First-principles data

substitutional B on a Si site at the tetragonal MoSi2(110)/β-Si3N4(0001) coincidence interface, one solute per 0.53 nm² of interface, lattice-matched at 3:1 surface cells with a 29.9° twist, mismatch strain of 3.1% and 2.8% taken up by Si3N4
functional: RPBE
remark: the same calculation in r2SCAN missed its lab check; an idealized interface, with no sites tried inside the Si3N4; the fracture surfaces are metastable; holds only for this coverage, as the guest rebuilds the face; includes a transfer of charge that parted faces wouldn't have
Rice-Wang change in the work of separation per solute atom (negative if embrittling) (solute on the Si3N4 fracture surface): -0.88 eV

am-InGaZnO4, O atom (bonded to 2 In and 2 Ga; 3.59 Å from the defect) at interstitial H (charge -1; as H on metal; nearest metals Ga at 1.7 Å, Zn at 1.7 Å, Zn at 2.7 Å, Ga at 3.3 Å and Ga at 3.3 Å)
functional: r2SCAN meta-GGA
remark: such values missed their lab check; a learned potential made the glass; usually not the lowest form at this charge; includes a lasting rearrangement of the glass
quadrupole coupling C_Q of ¹⁷O: 2.58 MHz
field-gradient asymmetry η: 0.22

alpha-quartz SiO2 (space group P3221), Hg on Si's site, charge -1, spin 1/2, about C2 symmetry, nucleus: Si with 4 O at 1.58 to 1.64 Å, 3.38 Å from the atom with the most spin, mean of 2 alike
functional: DD-PBE0 on HSE06 geometries
remark: the isotropic part lacks core polarization
isotropic ²⁹Si hyperfine coupling a: 8.82 MHz
axial ²⁹Si hyperfine coupling b (A∥ = a + 2b): -1.34 MHz

missing Si atom near the SiO2/4H-SiC(1-100) interface, 4-fold C-coordinated site in 4H-SiC, 5.5 Å away from interface 1
functional: HSE06 hybrid DFT
remark: one site in one model
net spin moment (charge state -2): 2 μB
shortest distance across the vacancy, C-C (charge state -2): 3.25 Å
largest Hirshfeld spin of one atom, on C (charge state -2): 0.54 μB

water-phase oxidation of Si-Si in the silicon model cluster SiHF2-SiH3 by H2O2 with the F⁻ anion, extra explicit H2O: 3, etchant: 1 M and preassociated, oxidation: multistep
functional: ωB97M-V/SMD//B3LYP-D4
remark: this method missed its lab check
Gibbs energy barrier at 25 °C (largest rise from the reactants or any minimum reached first, even off the path): 63.5 kJ/mol
log10 of the Eyring rate per bond in s⁻¹ (25 °C, 1 mol/L of preassociated etchant): 1.7

rutile MgF2, beryllium substituting for magnesium
functional: DD-RSH-CAM
remark: the host's gap may be too wide
transition level above valence band (+1/0): 3.93 eV
transition level below conduction band (+1/0): 10.29 eV

reaction Rh(EtCp)(cod)* → Rh(cod)* + (EtCp)* on Rh(211) precovered with 1.1 (EtCp) per nm², 1.78 nm² cell, cod: 1,5-cyclooctadiene
functional: harmonic transition-state theory on optB88-vdW//rev-vdW-DF2
remark: the same calculation in rev-vdW-DF2 missed its lab check on clean surfaces' barriers; an adsorbate's ring lies on the surface, and has nearly left its metal; may be too fast, as any rise to the separated fragments isn't counted
log10 of the forward rate constant in s⁻¹ (200 °C): 9.8
log10 of the forward rate constant in s⁻¹ (300 °C): 10.3
log10 of the forward rate constant in s⁻¹ (400 °C): 10.7

H/Si(110) at a coverage of one H on every top-layer Si atom, etch step (*Si)Si(OH)3 + H2O2(g) → *Si(OH) + Si(OH)4(g) (H2O2 breaking the last Si-Si back bond; once the site has reacted with 2 H2O), simulation cell of 1.25 nm²
functional: r²SCAN+rVV10
remark: not checked against measurements; may include the relief of strain in an etched pit
reaction energy (from the separated reactants to the separated products): -6.64 eV
reaction energy (from the separated reactants to the adsorbed products, before desorption): -7.31 eV
desorption energy of the gaseous product: 0.67 eV

reaction Si3H8* → SiH3SiH2* + SiH3* on Ni-terminated δ-Ni2Si(100) (axes b < a < c) precovered with 2.9 CH2CHCH2 per nm², in-plane cell area 1.05 nm²
functional: r²SCAN+rVV10//rev-vdW-DF2
remark: the same calculation in rev-vdW-DF2 missed its lab check on clean surfaces' barriers; the layer rearranges into a higher form than its reference, and a lower one may exist
energy of the transition state relative to the gas-phase reactant: -1.85 eV

non-crystalline Ga-Zn oxide of metal composition Ga:Zn = 2:1, O atom (bonded to 3 Ga; 2.95 Å from the defect) at interstitial H (charge +1; as a hydroxyl; nearest metals Zn at 2.3 Å, Ga at 2.4 Å, Ga at 2.9 Å, Zn at 3.0 Å and Ga at 3.1 Å)
functional: HSE06 on r²SCAN geometries
remark: such values missed their lab check; a learned potential made the glass; includes a lasting rearrangement of the glass
quadrupole coupling C_Q of ¹⁷O: 6.31 MHz

pristine (110) facet of rutile-phase SnO2, etch step *SnF + HF(g) → *SnF-F + H (on 1 O) (HF splitting its H-F bond; once the site has reacted with 1 HF), simulation cell of 1.29 nm²
functional: HSE06-D3(BJ)//r²SCAN+rVV10
remark: not checked against measurements; sensitive to the slab's thickness
adsorption energy before reaction (negative if bound): -1.05 eV
reaction energy (from the separated reactants to the product): -0.34 eV

beta-Ga2O3 (010) (clean surface), Cl atom (bonded to Ga of the surface; accepting an H bond from O) of reacted HCl (split into Cl (on Ga) and H (on O)), surface coverage 0.73 nm⁻²
functional: r²SCAN ΔSCF on r²SCAN+rVV10 geometries
remark: its lab check passed, but had no case like this; the surface is metastable, as it has a lower form; other products may be lower
core-level Cl 2p3/2 binding energy (from the vacuum level of the adsorbate-free surface, calibrated to one measured line): 204.61 eV